Simulation summary

LDA gives HfZr4Ag (space group P4/mmm) a near-Fermi-level density of states (DOS, window half-width ≈ 0.4 eV) of 1.137 states/eV per atom.
r²SCAN predicts that the (010) surface of ScNb2O6 (space group P21/c) (7.1 Å film) has a near-Fermi-level density of states (DOS, window half-width ≈ 0.2 eV) of 0.175 states/eV per atom.
PBEsol predicts that the neutral Hg vacancy (VHg) (site 1 of 3) in ordered Hg0.375Zn0.625S0.75Se0.25 (space group P3m1) (48-atom supercell, referenced to the pure elements) has a formation enthalpy of 1.52 eV.
rVV10 gives a neutral Cu interstitial in Pt2S3Se (space group P3m1) (36-atom cell) a near-Fermi-level density of states (DOS, window half-width ≈ 0.4 eV) of 0.266 states/eV per atom.